DFT results

hexagonal MnAl2Si [P63/mmc] / r2SCAN / maximum magnetic moment on an individual atom: 0.80 Bohr magnetons / magnetization: 0.00 T / absolute DOS spin polarization at EF: 0.00 % / energy change from FM to the most stable non-FM ordering: -12 meV per magnetic atom
orthorhombic K2Cd3Te4 [Pnma] / r²SCAN+rVV10 / calculated band-gap energy: 2.03 eV [measured: K2Cd3Te4 (phase not stated): band gap 2.26 eV]